First-principles data

| Formula | Symmetry | System | Theory | Result | experimental value |
|---|---|---|---|---|---|
| ScPtAs | F-43m | - | r2SCAN | volume per atom 19.3 A^3/atom | - |
| Pt5AlSn | P4/mmm | - | PET-OMat-S (machine-learned potential) | polycrystalline shear modulus in the Voigt-Reuss-Hill approximation 64.01 GPa; aggregate Young's modulus Y (VRH) 170.6 GPa; C11 221.4 GPa; C12 142.8 GPa; C13 140.4 GPa; C33 236.4 GPa | - |
| L10 AuCu | P4/mmm | -1% [110] uniaxial strain | HSE06 | calculated bandgap 0.00 eV | - |
| ordered InBr0.25Cl0.75 | Cm | - | r2SCAN | calculated bandgap 1.41 eV | - |
| zinc blende CdSe | F-43m | - | r²SCAN+D3(BJ) | calculated lowest direct band-gap energy E_dir 1.010 eV | band gap 1.7 eV (zincblende, 300 K) |
| TaN2F4 | P-1 | - | rVV10 | near-Fermi-level density of states (DOS, window half-width ≈ 0.2 eV) 0.683 states/eV per atom | - |
| RuRh2Pt | I-4m2 | +1% uniaxial strain along [001] | r2SCAN | lattice parameter a 3.804 Å; c 7.780 Å; density 14.81 g/cm³; average distance from each atom to its closest neighbor 2.690 Å; minimum distance from Rh to its nearest neighbors 2.690 Å; longest Rh–X distance (X = first-shell neighbor) 2.720 Å | - |
| Ti3MoSi2 | Fmm2 | +2% uniaxial strain along [010] | HSE06 | near-Fermi-level density of states (DOS, window half-width ≈ 0.2 eV) 0.583 states/eV per atom; energy difference ΔE with respect to the unstrained lattice 5.290 meV per atom; tension-positive uniaxial stress 5.675 GPa | - |
| PdPt3S8 | P-3m1 | - | r²SCAN+D3(BJ) | volume per atom 18.4 A^3/atom | - |
| Lu3AuO6 | P-1 | - | r2SCAN | electron band mass 1.68 m_0 | - |
| CaPdBi2O6 | R3 | in the SrPdBi2O6 lattice | HSE06 | calculated lowest direct band-gap energy E_dir 2.461 eV | - |
| MgSnF6 | C2/m | - | rev-vdW-DF2 | electron band mass 0.65 m_0 | - |
| AlTi5 | P-6m2 | at 10 GPa | LAK | near-Fermi-level density of states (DOS, window half-width ≈ 0.2 eV) 0.734 states/eV per atom | - |
| Ni3Ga | Pm-3m | - | LDA | near-Fermi-level density of states (DOS, window half-width ≈ 0.2 eV) 0.983 states/eV per atom; ⟨v_F⟩ 2.279 10⁵ m/s; spin polarization near the Fermi level -39.85 %; maximum atom-resolved spin moment 0.240 μ_B | - |
| Fe2Ni3Cu | P4/mmm | - | PBEsol | polycrystalline transverse sound velocity 3.198 km s⁻¹; Debye temperature from elastic constants 481.7 K | - |
| La2CuBiS5 | Ima2 | - | r2SCAN | calculated lowest direct band-gap energy E_dir 1.654 eV | - |